Calculated properties

the gas-phase reaction CrCp2 + NH3 → CrCp(NH2) + CpH was studied in CCSD(T)//PBE0-D3(BJ) (remark: not checked against measurements; a ground state's spin is unsure; the program warned about an electronic state; the products need a change of spin; the barrier from the reactants' complex may be much higher), where its one-step activation enthalpy at 298 K relative to the separated reactants equals 176.8 kJ mol⁻¹.